PBE+U predicts that Gd5Si3C in P63/mcm has an enthalpy of formation of -0.53 eV per atom.